Computed values

BaPbZr2O6 [Amm2], neutral vacancy on the O sublattice (V_O) (6-fold site), 30-atom supercell by PBE (remark: doubtful) -> theoretical highest occupied to lowest unoccupied eigenvalue gap 0.197 eV